Calculated properties

Compound  Space group  Functional  V/N [Å3/atom]
Li6TmIr2  #164  DFT (PBE)  16.8